Calculated properties

Formula & Symmetry & System & Method & Remark & Result \\
\hline
amorphous Si₃N₄ film surface with NH₂ and NH site densities of 4.3 and 4.3 nm⁻², respectively & - & bis(ethylcyclopentadienyl)ruthenium adsorbed on a full inhibitor layer of benzoic acid (bound by PhCOOH + NH2* → C7H5O2* + NH3; 4.3 per nm²), 1.16 nm² surface unit cell & transition-state theory on rev-vdW-DF2//r²SCAN+rVV10 & not checked against measurements; one patch of a glass that a learned potential made; the slab has a lower form; with estimated vibrations & decadic logarithm of the molecular desorption rate constant in s⁻¹ at 150 °C 12.0 \\
amorphous InGaZnO₄ with a low mass density of 5.53 g cm⁻³ & - & O atom (bonded to 3 In and 1 Zn; 2.66 Å from the defect) at an O vacancy (charge 0; the missing O was bonded to 3 In; nearest metals In at 1.8 Å, In at 2.3 Å, In at 2.3 Å, Ga at 3.6 Å and Zn at 3.6 Å) & HSE06 on r²SCAN geometries & such values missed their lab check; a learned potential made the glass & ¹⁷O NMR quadrupolar coupling parameter C_Q 2.06 MHz \\
amorphous MoO₃ surface bearing 4.1 OH groups per square nanometer, a model of the native oxide on Mo metal & - & inhibitor layer of ethanol (bound by EtOH + OH* → C2H5O* + H2O), 1.46 nm² surface unit cell & ωB97M-V//r²SCAN+rVV10 & r2SCAN+rVV10 missed its lab check on layers' densities and losses; one patch of a glass that a learned potential made & saturation density of molecules, until sites are exhausted or further molecules bind over 0.6 eV more weakly than the first 3.4 molecules per nm² \\
Si(100)-(2×1), with one F on each dimer atom & - & etch step (*Si)2(*SiF)Si• + CF3I(g) → (*Si)2(*SiF)SiI + CF3(g) (the dangling bond taking I from CF3I), 1.18 nm² cell & rev-vdW-DF2//r²SCAN+rVV10 & r2SCAN+rVV10 missed its lab check on barriers; no saddle was found; semilocal DFT tends to lower or remove radicals' barriers & overall energy barrier (largest increase from any state to a subsequent one, including desorption) 0.13 eV \\
surface step RuCl₂(CO)(ads) → RuCl(CO)(ads) + Cl(ads) on CsCl-structured RuSi(110) with mixed Ru/Si termination & - & - & rev-vdW-DF2 & this method puts whole depositions too far uphill & reaction energy relative to isolated adsorbed species, without coadsorbate interactions 0.14 eV \\
H diffusion in bulk hcp Ru & - & - & PBEsol & the same calculation in r2SCAN missed its lab check & relative energy of substitutional H, referenced to the most stable H state there 2.60 eV; energy of the H interstitial relative to the lowest-energy H configuration there 0.00 eV \\
nitrogen-on-oxygen substitutional defect in amorphous indium-gallium-zinc oxide (In:Ga:Zn molar ratio of 5:1:3) & - & where the host O atom was bonded to Zn at 2.15 Å and to In at 2.07, 2.23 and 2.34 Å & HISS & a learned potential made the glass; not checked against measurements, and a related check on crystals missed; one site in one model; may include the glass's own relaxation & (+1/-1) defect level below the bottom of the conduction band 0.79 eV; (+1/-1) defect level above the top of the valence band 2.33 eV \\
monoclinic HfO2 & P21/c & Sn on Hf's site next to interstitial N, charge -1, on the O site with 3 Hf at 2.04 to 2.14 Å & r2SCAN & - & Bader effective charge of an individual O atom at a distance of 3.1 Å from the defect center -1.34 e; Bader effective charge of an individual Hf atom at a distance of 3.4 Å from the defect center 2.65 e; mean Bader charge on 2 O atoms at 3.4 Å from the defect centre -1.33 e; Bader effective charge of an individual Hf atom at a distance of 3.6 Å from the defect center 2.65 e; mean Bader charge on 2 O atoms at 3.6 Å from the defect centre -1.33 e; Bader effective charge of an individual O atom at a distance of 5.2 Å from the defect center -1.30 e \\
reaction Ti(N(CH3)2)2(NH2)Cl2* → Ti(N(CH3)2)2(NH2)Cl* + Cl* on N/Ti-terminated TiN(100) & - & - & rev-vdW-DF2 & - & stretched Ti-Cl bond length in the TS geometry (bond breaking) 3.68 Å; abs(ν_imag) at the TS, rigid slab 45 cm^-1; net atomic Bader charges summed over the adsorbate in the transition state -1.07 e; zero-point energy contribution to the forward activation barrier -0.01 eV \\
H interstitial near SiO₂ on both polar faces of GaN & - & a-SiO₂ on N-face GaN(0001̄), interface 2, 3.4 Å into the a-SiO₂, 1 O neighbours for q = +1, 1 Ga for q = -1 & r2SCAN & one site in one model; one charge is only metastable; includes a wider rearrangement of the stack; the same calculation in HSE06 missed its lab check & E(+1/-1) − EV, with EV of GaN 2.51 eV \\
single Mo atom on suspended h-BN monolayer with a tetravacancy centred on one N whose 6 edge atoms are each terminated by one H & - & - & rev-vdW-DF2 on r²SCAN+rVV10 geometries & not checked against measurements; assumes that the spin changes freely & penetration barrier through the sheet from the landing site 1.15 eV \\
anatase TiO2 with 2 Y for Ti and 2 interstitial Li in 8 formula units & - & lowest arrangement found, stress-free, space group P-1 & HSE06 on r²SCAN+rVV10 geometries & not checked against measurements; the anatase cell is partly reconstructed & calculated energy band gap 3.6 eV \\
antipolar Pbca phase of ZrO₂ with La and Ta substituted on 3.12% and 3.12% of the cation sites, respectively & - & cell and ions relaxed to zero stress, single Zr₃₀LaTaO₆₄ SQS cell & HSE06 on r²SCAN+rVV10 geometries & not checked against measurements & HOMO offset relative to the polar orthorhombic Pca2_1 phase, with levels aligned at the anions -0.06 eV; conduction band minimum relative to that of the polar Pca21 phase (aligned at the anions) -0.11 eV \\
Ag in place of one Nb atom 3.3 Å below the Si-terminated NbSi2(10-12) surface & - & - & BEEF-vdW on rescaled rev-vdW-DF2 geometries & the same calculation in rev-vdW-DF2 missed its lab check on pure metals & Ag_Nb defect formation energy with chemical potentials from solid Ag and solid Nb 3.39 eV; E_seg (vs. equivalent site 4.1 Å deep, negative when this site is preferred) -0.35 eV \\
the reaction IrH* + H* → Ir* + H2* on Al/Ir-terminated IrAl(110) & - & - & harmonic transition-state theory on optB88-vdW//rev-vdW-DF2 & the same calculation in rev-vdW-DF2 missed its lab check on barriers; no saddle was found on the path & log10 of the forward rate constant in site⁻¹ s⁻¹ at 200 °C and unit coverages 4.9; log10 of the forward rate constant in site⁻¹ s⁻¹ at 300 °C and unit coverages 6.9; log10 of the forward rate constant in site⁻¹ s⁻¹ at 400 °C and unit coverages 8.3; 300 °C reverse rate constant per site at unit coverages, log10(k/s⁻¹) 13.1 \\
Mo & Im3̄m & monovacancy, enlarged supercell, N = 250 sites & RPBE & the same calculation in r2SCAN missed its lab check on diffusion in compounds, but not in pure metals & formation energy 2.76 eV \\
cleavage of the RuH–O bond in gas-phase Ru(O)H & - & - & B2GP-PLYP-D3(BJ)//ωB97X-D3(BJ) & not checked against measurements & BDE at 0 K 5.11 eV \\
Al(CH₃)₂ClI* → Al(CH₃)ClI* + CH₃* on Al/Sc-terminated Al₃Sc(111) & - & - & RPBE//rev-vdW-DF2 & this method puts whole depositions too far uphill & reaction energy relative to isolated adsorbed species, without coadsorbate interactions -0.17 eV \\
H/Ge(110) (H-capped everywhere but the reacting site) & - & band of the antisymmetric stretch of H bonded to Ge and Si (one mode per cell) at the reacting site after the step SiH3* → SiH* + H2(g) (at two bonded surface atoms (Ge-SiH3 and Ge-H)), 1.4 nm² supercell & rev-vdW-DF2 & not checked against measurements; the product may have lower forms & surface-normal component of the infrared intensity per cell 26 km/mol \\
Nb & Im3̄m & W solute–vacancy exchange jump into a neighboring Nb site, jump vector (0.5, 0.5, 0.5) in fractional coordinates, jump length 2.86 Å & r²SCAN + a wind-force scattering model & this method missed its lab check; its sign is often wrong in transition metals & wind effective valence times resistivity, K, with the current parallel to the atomic jump (negative sign for a wind force along the electron flow) 109 micro-ohm cm \\
gas-phase reaction Al(C2H5)2(EtCp) → Al(cyclo[C(CH2CH2)CHCHCHCH])(C2H5) + C2H6 & - & - & optB88-vdW//PBE0-D3(BJ) & the same calculation in ωB97M-V missed its lab check on main-group barriers & one-step enthalpy of activation, 298 K 181.5 kJ mol⁻¹ \\
V_O in amorphous In-Ga-Zn-O (In:Ga:Zn = 1:4:1 at. ratio) & - & EF at the CBM, referenced to ½O₂ & r2SCAN & a learned potential made the glass; not checked against measurements & site-to-site standard deviation of the formation energy in charge state +2 0.64 eV \\
SiBr₂CH₃/W(110) & - & - & r²SCAN+rVV10//rev-vdW-DF2 & the same calculation in rev-vdW-DF2 missed its lab check; some starts fell apart, so it may be short-lived & reaction energy of formation from gaseous CH₄, SiH₄, HBr and H₂ -3.89 eV \\
O_i in an amorphous-Al₂O₃ stack bounded by Mo(110) electrodes, with 6.2 more O atoms per nm² & - & embedded 3.3 Å in the electrode at interface 1, 8.9×10¹³ cm⁻² & LAK & one site in one model; only its sign was checked against measurements & shift in electron barrier height (positive if the EWF increases) 0.01 eV \\